First-principles data

[HSE06-D3(BJ)//r²SCAN+rVV10] amorphous Ta2O5 with 4.7 OH/nm², reaction O-H* + Hf(NMe2)4 → O-Hf(NMe2)3* + HNMe2 (Hf(NMe2)4 = tetrakis(dimethylamido)hafnium) at a full inhibitor layer of acetic acid (bound by AcOH + OH* → C2H3O2* + H2O; 3.9 per nm²), less one molecule per cell,, 1.27 nm² of surface per supercell (remark: not checked against measurements; from a constrained structure, not a true saddle; one patch of a glass that a learned potential made; the slab has a lower form): transition-state energy (relative to the separated reactants) = -1.62 eV